Compound; Symmetry; System; Functional; E_strain [meV per atom]; Mean biaxial stress (tension positive) [GPa]
ordered Ga0.4Al0.6As; I-4m2; +1.6% biaxial strain parallel to (001), zero out-of-plane strain; CHGNet 0.3.0 (machine-learned potential); 4.712; 1.890